Computed values

crystal, symmetry, system, method, remark, result
Ru(0001) surface reaction CF3COCHCOCF3(ad) → CF3C(O)CC(CF3)O(ad) + H(ad), -, hfac: hexafluoroacetylacetonate, harmonic transition-state theory on rev-vdW-DF2, this method missed its lab check on barriers, "log10 of the forward rate constant in s⁻¹ (200 °C) 5.7; log10 of the forward rate constant in s⁻¹ (300 °C) 7.1; log10 of the forward rate constant in s⁻¹ (400 °C) 8.2; log10 of the backward rate constant in s⁻¹ (300 °C, per site at unit coverages) 5.5"
fluorinated α-Al2O3(0001) with 15.3 F/nm², -, "reaction Al(OCH3)2* + F* + Si(CH3)3(OCH3)(g) → Al(OCH3)3* + SiF(CH3)3(g) at a top Al atom (originally bonded to 3 O and 3 F), periodic surface cell, 1.37 nm² in area", rev-vdW-DF2//r2SCAN+rVV10, not checked against measurements; a state may be metastable, reaction energy of the ligand's uptake -0.03 eV
an O vacancy near the interface of monoclinic HfO2(001) on amorphous SiO2, -, "3.5 Å into the monoclinic HfO2 from interface 2, at a site bonded to 3 Hf", HSE06, one site in one model; this method missed its lab check, isotropic Hf-177 hyperfine coupling of the atom with the most spin (charge state -1) 9.7 MHz
the gas-phase reaction AsCl2(NH2) → AsCl2 + NH2, -, -, r2SCAN-D4//PBE0-D3(BJ), not checked against measurements, bond dissociation enthalpy at 298 K 275.2 kJ/mol
a-InGaZnO (In:Ga:Zn = 1:1:2), -, "O atom (bonded to 2 In and 2 Zn; 3.29 Å from the defect) at interstitial H (charge +1; as a hydroxyl; nearest metals Zn at 2.3 Å, In at 2.6 Å, In at 2.8 Å, Ga at 2.8 Å and Zn at 3.3 Å)", HSE06 on r2SCAN geometries, such values missed their lab check; a learned potential made the glass, quadrupole coupling C_Q of ¹⁷O 2.66 MHz
"layer-ordered wurtzite GaN with Sc on 25% of cation sites, filling one basal plane after the next adjacent one", -, "Ga36Sc12N48 supercell, zero stress", r2SCAN+rVV10, -, effective coordination number of Sc 3.9; mean bond length of Sc 2.040 Å; effective coordination number of Ga 4.0; mean bond length of Ga 1.966 Å; effective coordination number of N 4.0; mean bond length of N 1.982 Å
splitting of SiI3CH2CHCH2* into CH2CHCH2* + SiI3* on the mixed cobalt/silicon-terminated CoSi(100) surface, -, -, optB88-vdW//rev-vdW-DF2, not checked against measurements, reaction energy (each species adsorbed separately) -1.22 eV
substitutional Ni at a lattice site 4.0 Å below the ferromagnetic Co(0001) surface, -, -, rev-vdW-DF2, this method missed its lab check on pure metals, "substitution energy (Ni taken from ferromagnetic solid Ni, Co returned to ferromagnetic solid Co) -0.06 eV"
the aqueous reaction H2O2 + Si(OH)(AsH2)(SiH3)2 → H2O + Si(OH)(AsH2)(SiH3)(OSiH3), -, "undissociated molecules at 1 mol/L in pure water, no explicit solvent", ωB97M-V/SMD//B3LYP-D4, checked against only a few measurements, Gibbs energy of reaction at 25 °C -522.8 kJ/mol; electronic energy of reaction -540.4 kJ/mol
gas-phase reaction ZrF4(NHMe2) → ZrF4 + HNMe2, -, -, a collision-limit estimate on CCSD(T)//PBE0-D3(BJ), not checked against measurements, log10 of an upper bound on the high-pressure rate constant in s⁻¹ (200 °C) 5.2; log10 of an upper bound on the high-pressure rate constant in s⁻¹ (300 °C) 7.4; log10 of an upper bound on the high-pressure rate constant in s⁻¹ (400 °C) 9.0
"wz-GaN:Ca,Zr with 8.33% Ca and 8.33% Zr as percentages of all cation sites", -, "(0001) film, -2% biaxial strain, one Ga40Ca4Zr4N48 SQS", LDA, not checked against measurements, electromechanical coupling kt² 1.7 %
unsupported (110) nanosheet comprising 8 cationic layers of orthorhombic Pca21-ZrO2, -, "top and bottom surfaces each with 4 adsorbed H2O per 37 Å² cell, polar direction c", one-shot HSE06 on r2SCAN+rVV10 orbitals and geometries, the same calculation in r2SCAN+rVV10 missed its lab check, "surface energy (mean of both faces, relative to the crystal and free H2O at 0 K) -0.48 J/m2; energy change from the bare film (per H2O taken up, negative if favorable) -1.169 eV"
O interstitial in low-density amorphous InGaZnO4 (5.53 g/cm³), -, "mean over sites, E_F = E_CBM, vs. ½O2", HSE06, "a learned potential made the glass; not checked against measurements, and a related check on crystals missed", formation energy (charge 0) 0.97 eV; formation energy (charge -2) -1.18 eV
"Si(100)-(2×1), with one OH and one H on each dimer, and every OH on the same side of the row", -, "Hf atom (bonded to 4 Cl, and to 2 O of the surface) of intact adsorbed HfCl4, coverage 0.85 per nm²", PBEsol ΔSCF on r2SCAN+rVV10 geometries, "its lab check passed, but had no case like this; its calibration, in a metal, may not carry over; less sure, as electrons probably drifted into a level that the hole pulls down; less sure for a transition metal in a compound", "core-level Hf 4f7/2 binding energy (from the vacuum level of the adsorbate-free surface, calibrated to one measured line) 21.32 eV"
gas-phase dissociative ionization e⁻ + CoMe(CO)3 → CoMe(CO)2 + CO⁺ + 2 e⁻, -, -, r2SCAN-D4//ωB97X-D3(BJ), not checked against measurements; the double hybrid and the other functionals disagree; a ground state's spin is unsure, thermochemical threshold energy at 0 K 15.47 eV
N_O in an amorphous-SiO2 stack between TiN(001) electrodes carrying 1.7×10¹⁴ additional O per cm², -, "site in the amorphous SiO2 film with 2 Si bonds, 9.7 Å from the electrode's outermost plane at interface 1, 8.6×10¹³ cm⁻²", HSE06, one site in one model, "charge state at the electrode's Fermi level -1 e; number of Bader electrons that the electrode gains from the defect -0.50; length of the N atom's shortest bond, to Si 1.62 Å; Bader charge of the N atom -2.31 e"
dititanium nitride (Ti2N), P4_2/mnm, "substitutional aluminum impurity at the nitrogen site (Al_N), rich limits from the elemental reference phases or the onset of spontaneous vacancy formation, neglecting secondary compound phases", PBEsol on r2SCAN geometries, not checked against measurements, "solution energy (Ti-rich, Al from bulk Al) 3.51 eV; solution energy (N-rich, Al from bulk Al) 7.93 eV"
dissociative ionization of gaseous SeO(OH) to SeO⁺ + OH + 2e⁻ by electron impact, -, -, ωB97M-V//ωB97X-D3(BJ), not checked against measurements, thermochemical threshold energy at 0 K 12.57 eV
a-InGaZnO (In:Ga:Zn = 1:3:2), -, "O atom (bonded to 1 In and 2 Ga; 3.79 Å from the defect) at an O vacancy holding one H (charge -1; as H on metal; the missing O was bonded to 3 Ga; nearest metals Ga at 1.6 Å, Ga at 1.8 Å, Ga at 2.1 Å, Ga at 3.4 Å and Ga at 3.6 Å)", r2SCAN, "such values missed their lab check; a learned potential made the glass; metals trap two of the electrons, and in HSE06 such forms are almost never as stable as charge +1", quadrupole coupling C_Q of ¹⁷O -3.50 MHz; field-gradient asymmetry η 0.87
WSi2, I4/mmm, Ag migration by the interstitial mechanism, optB86b-vdW on r2SCAN geometries, not checked against measurements; may not be converged with the cell's size, solution energy at the highest saddle (against bulk Ag) 9.38 eV
Si-terminated hexagonal MoSi2(10-11) with adsorbed SiBr3CH3, -, -, r2SCAN+rVV10//rev-vdW-DF2, the same calculation in rev-vdW-DF2 missed its lab check, "adsorption energy (negative if bound) -0.57 eV; formation energy (against CH4(g), SiH4(g), HBr(g) and H2(g)) -2.92 eV"
"fluorite AuAl2(110) with 7.8 O atoms per nm², deposited at random and annealed", -, "2-sample average, 153 Å² lateral cell", r2SCAN + Boltzmann transport, this method missed its lab check on pure metals; the bare face reconstructs in this cell, "diffuseness 1 - p of electron scattering (share of drift momentum lost, 0 if specular) 0.865; added resistivity times thickness per surface of a thick film (averaged over current directions) 15.37 μΩ cm nm; added resistivity times thickness per surface of a thick film (current along [1-10]) 15.57 μΩ cm nm; added resistivity times thickness per surface of a thick film (current along [001]) 15.17 μΩ cm nm"
clean (001)-oriented C54 TiSi2 surface, -, "Cl atom (bonded to Si) of intact adsorbed SiHCl3, coverage 0.64 × 10¹⁴ cm⁻²", RPBE ΔSCF on r2SCAN+rVV10 geometries, "not checked against measurements; the thin slab distorts; the surface is metastable, as it has a lower form; at best metastable, as a reacted form is lower; a charge-transfer final state, so the main line may lie higher", "core-level Cl 2p3/2 binding-energy shift (relative to Cl bonded to Si in gaseous SiHCl3, after adding the adsorbate-free surface's work function) -1.83 eV"
the aqueous equilibrium [CoF3(H2O)3] + F⁻ ⇌ [CoF4(H2O)2]⁻ + H2O, -, -, LC-ωPBE-D3(BJ)/SMD//B3LYP-D4 with no outer waters, the same calculation in ωB97M-V/SMD missed its lab check; the method's mean absolute error on like measurements is 8.8 log units, log10 of the binding constant at 25 °C 11.7